Simulation summary

compound  symmetry  system  observed  functional  remark  result
MgPd2Al  Fm-3m  -  -  PET-OMAD-S (machine-learned potential)  -  bulk modulus B_0 127 GPa
RbMgSbCl6  P312  -  -  PET-OMAD-S (machine-learned potential)  -  bulk modulus B_0 15 GPa
MgPd4Zn2Ga  P4/mmm  -  -  DFT (PBEsol)  -  V/N 14 A^3/atom
YSi2  P6/mmm  +0.8% uniaxial strain along [0001]  -  SOGGA  without LO-TO splitting  highest-frequency Γ mode without LO–TO splitting 432 1/cm
W4Pt  R-3m  -  -  DFT (PBEsol)  -  ab-plane ρ × λ 11.47 10⁻¹⁶ Ω m²; out-of-plane (c-axis) ρλ product 7.005 10⁻¹⁶ Ω m²; Poisson's ratio from the Hill-averaged bulk and shear moduli 0.347; polycrystalline longitudinal sound velocity 4.756 km s⁻¹; S-wave velocity of the polycrystalline material 2.302 km s⁻¹; Θ_D (elastic) 307.8 K
chalcopyrite cadmium silicon phosphide  -  -  band gap 2.2 eV (chalcopyrite, 0 K)  r2SCAN0  -  calculated band-gap energy 2.8 eV
RbK2Cu3As2  R-3m  -  -  MACE-MPA-0 (machine-learned potential)  -  bulk modulus B_0 22 GPa
FeMn3B2  Fmm2  -  -  PET-OMat-S (machine-learned potential)  -  bulk modulus B_0 213 GPa